DFT results

CaGa4Al [#191] by DFT (r2SCAN) => wavelength (dip in reflectance) 720 nm, reflectance (dip in reflectance) 71 %
Na2PSeS2 [#12] by DFT (r2SCAN) => mean Bader charge (Na) 0.86 e, mean Bader charge (P) 1.06 e, mean Bader charge (Se) -0.71 e, mean Bader charge (S) -1.04 e
Ac(CN2)F [#11] by DFT (r2SCAN) => electron mass (at 3° from a) 0.86 m_e, electron mass (along b) 0.90 m_e, electron mass (at 3° from the normal to the ab plane) 1.1 m_e
SrMgO2 [#62] by DFT (r2SCAN) => elastic constant (C44) 62.7 GPa, elastic constant (C55) 15.8 GPa, elastic constant (C66) 61.7 GPa